DFT results

[DFT-r2SCAN] ZrTiW₂N₄ (zirconium titanium tungsten nitride) (I-4m2): heat of formation = -0.87 eV/atom
[DFT (LDA)] β-diplatinum silicide: mean density of states in a window of roughly ±0.2 eV centred on EF = 0.219 states/eV per atom